Calculated properties

We ran BEEF-vdW on the (101̄0) surface plane of Ca₆Pd₂Ge (calcium palladium germanide) in P6̄2m (20.1 Å thick film) (remark: doubtful: it includes the strain energy of another functional's geometry) and found that its γ_surf is 0.6 J m⁻². We ran HSE06 on the (010) surface of Mg2ZnSi in Amm2 (11.7 Å film) (remark: doubtful: it includes the strain energy of another functional's geometry) and found that its γ_surf is 0.9 J m⁻². When the (001) surface plane of antiferroelectric KCN (21.1 Å thick film) is calculated with HSE06, the ⟨d_NN⟩ is 1.720 angstrom, the film thickness t from the outermost nuclear positions is 19.47 angstrom and the shortest nearest-neighbor distance is 1.166 angstrom. When CuCo₂Te₄ (copper cobalt telluride) in I4₁/amd is calculated with r²SCAN, the a is 7.573 angstrom and the c-axis lattice parameter is 10.69 angstrom. When an Al_Zr (q = 0) center in Hf-Zr-Al compound Hf₂ZrAl in P4/mmm (32-site supercell, all Δμ = 0 relative to the elemental phases) is calculated with PBEsol, the ΔE_f is -0.2 eV. When a Mg_Ag center in Pd-Ag-Zn compound Pd₄AgZn₅ in P4/mmm (substitution level 1/4) is calculated with r²SCAN, the electronic density of states near the Fermi level (within about 0.4 eV) is 0.261 states/eV per atom. When V substituting for Cr in Cu2CoCrO4 in C2/m (1 in 4) is calculated with r²SCAN, the substitution energy E_sub is -0.3 eV. We ran r²SCAN on Ti2Mo8Ge3Si3 in P1 and found that its electronic density of states near the Fermi level (within about 0.4 eV) is 0.552 states/eV per atom.